{"compound": "tetragonal Ti2Nb2WRu3", "space_group": "P4/mmm", "method": "HSE12s", "remark": "doubtful: it includes the strain energy of another functional's geometry", "total energy with respect to the P4mm configuration with 17% unlike-atom pairs [meV/atom]": 94.34}